Computed values

Pd3Ni5Ge4 (palladium nickel germanide) (space group Pm, No. 6), Zn atom occupying a Pd lattice site (Zn_Pd) (site 1 of 3), 1-in-6 replacement; PBEsol; substitution energy 0.7 eV
Mg3Y3Rh2Zn (space group P-62m), (10-10) surface, 12.8 Å film; WC; work function 2.4 eV
Nb-Ir-In compound NbIrIn (space group P-62m, No. 189); PBEsol; lowest optical phonon at the zone centre (negative if imaginary) 75.14 cm⁻¹
CaAg2S2 (calcium silver sulfide) (space group P-3m1, No. 164), (11-20) slab, 4.1 Å thin film; TM; ionization potential 4.7 eV
TaReS4 (space group P-1), Br substituting for S (site 3 of 4), 1 in 24; rVV10; substitution energy 0.1 eV
BaGa2Si2 (space group Cmcm), (100) surface, 8.5 Å film; rev-vdW-DF2; work function 3.5 eV
triclinic BiNbO4, Au atom occupying a Nb lattice site (Au_Nb) (site 1 of 2), 1-in-4 replacement; SevenNet-0 (machine-learned potential); substitution energy 10.2 eV
ordered Mg0.2Cd0.8O (space group I4/m, No. 87); HSE06; volume 12 Å³ per atom
ordered Hf0.75Zr0.25Se1.75Te0.25 (space group P3m1, No. 156), Cl atom occupying a Se lattice site (Cl_Se) (site 5 of 7), 1-in-21 replacement; MS0 (remark: doubtful: it includes the strain energy of another functional's geometry); substitution energy -0.3 eV
Ti-V-Mn compound Ti3VMn4 (space group P4/mmm, No. 123); PET-OMat-S (machine-learned potential); volume 13 Å³ per atom
Zr-Au-Al compound ZrAu2Al2, thin (100)-oriented layer, ≈8 Å thick, Al → In substitution at the outermost Al sites; HSE06 (remark: doubtful: the cells may differ in a second way, such as a distortion that only some of them made, so their differences needn't come from the stated change); density of states within about 0.2 eV of the Fermi level 0.422 states/eV per atom
ZrScCo4Al2 (space group P4/mmm); HSE12s; density of states within about 0.4 eV of the Fermi level 0.369 states/eV per atom; spin polarisation near the Fermi level -19.73 %; largest spin moment on one atom 1.882 μB